1. F-terminated Si(100)-(2×1) (one F per dimer atom), etch step (*Si)2(*SiF)SiF + H2O(g) → (*Si)2SiF(OH) + *SiHF (H2O breaking the Si-Si dimer bond), periodic slab with a lateral area of 1.18 nm²: r²SCAN+rVV10 (remark: its k-points omit Γ, so the gap may be too wide) E_HOMO (slab, before reaction, vs. vacuum) -6.77 eV, vacuum-aligned LUMO level of the starting slab -5.34 eV
2. hcp cobalt, Ni_Co defect: RPBE site-projected magnetic moment at the solute, μ_solute 0.7 μ_B, total magnetization change on defect formation -0.8 μ_B